DFT results

Task: estimate the r2SCAN meta-GGA result for a neutral silver monovacancy (V_Ag) in CaAg2SnS4 (space group I-42m) (32 atoms per supercell).
Answer: mean outward relaxation of the nearest neighbours around the defect -0.186 angstrom and maximum host-atom displacement Δr_max 0.299 angstrom

Task: estimate the r2SCAN meta-GGA result for neutral antisite silicon on the silver sublattice (Si_Ag) (site 2 of 4) in CaAg4Al8Si (space group P4mm) (28 atoms per supercell).
Answer: mean outward relaxation of the nearest neighbours around the defect -0.007 angstrom and maximum host-atom displacement Δr_max 0.070 angstrom

Task: estimate the r2SCAN+D3(BJ) result for a neutral Sb-on-Se antisite (site 1 of 4) in Sb6S2Se4Te3 (space group P1) (30-atom cell).
Answer: mean outward relaxation of the nearest neighbours around the defect -0.073 angstrom and maximum host-atom displacement Δr_max 0.219 angstrom

Q: What does r2SCAN meta-GGA give for neutral antisite vanadium on the zirconium sublattice (site 1 of 2) in Zr2Ti2VN5 (space group I4mm) (50 atoms per supercell)?
A: The mean outward relaxation of the nearest neighbours around the defect is -0.048 angstrom and the maximum host-atom displacement Δr_max is 0.103 angstrom.

Task: estimate the r2SCAN meta-GGA result for a neutral aluminum monovacancy (V_Al) (site 5 of 5) in InAl5Sb6 (space group Pm) (24 atoms per supercell).
Answer: mean outward relaxation of the nearest neighbours around the defect -0.111 angstrom and maximum host-atom displacement Δr_max 0.202 angstrom

Q: What does r2SCAN meta-GGA give for a neutral yttrium monovacancy (V_Y) in LaYO3 (lanthanum yttrium oxide) (space group P-6m2) (45 atoms per supercell)?
A: The mean outward relaxation of the nearest neighbours around the defect is 0.256 angstrom and the maximum host-atom displacement Δr_max is 0.291 angstrom.

Q: What does r2SCAN meta-GGA give for a neutral cobalt monovacancy (V_Co) (12-fold site) in Zr4Co7Ge3Si3 (space group R3m) (34 atoms per supercell)?
A: The mean outward relaxation of the nearest neighbours around the defect is -0.018 angstrom and the maximum host-atom displacement Δr_max is 0.080 angstrom.

Task: estimate the r2SCAN meta-GGA result for neutral antisite cobalt on the germanium sublattice (Co_Ge) in SrCo2GeN (space group Cmcm) (30 atoms per supercell) (remark: doubtful).
Answer: mean outward relaxation of the nearest neighbours around the defect -0.043 angstrom and maximum host-atom displacement Δr_max 0.076 angstrom

Q: What does r2SCAN meta-GGA give for a neutral nickel monovacancy (V_Ni) in TaNiGe (space group P-62m) (27 atoms per supercell)?
A: The mean outward relaxation of the nearest neighbours around the defect is -0.045 angstrom and the maximum host-atom displacement Δr_max is 0.355 angstrom.

Q: What does r2SCAN meta-GGA give for neutral antisite indium on the aluminum sublattice (In_Al) (site 3 of 4) in InAl4P4As (space group Imm2) (30 atoms per supercell)?
A: The mean outward relaxation of the nearest neighbours around the defect is 0.141 angstrom and the maximum host-atom displacement Δr_max is 0.144 angstrom.

Task: estimate the r2SCAN meta-GGA result for a neutral oxygen monovacancy (v_O) (site 7 of 8) in ζ-vanadium pentoxide (42 atoms per supercell).
Answer: mean outward relaxation of the nearest neighbours around the defect 0.727 angstrom and maximum host-atom displacement Δr_max 0.734 angstrom

Task: estimate the r2SCAN meta-GGA result for neutral antisite tin on the germanium sublattice (Sn_Ge) (site 3 of 11) in Sn3Ge11Si2 (space group P3m1) (48 atoms per supercell).
Answer: mean outward relaxation of the nearest neighbours around the defect 0.135 angstrom and maximum host-atom displacement Δr_max 0.175 angstrom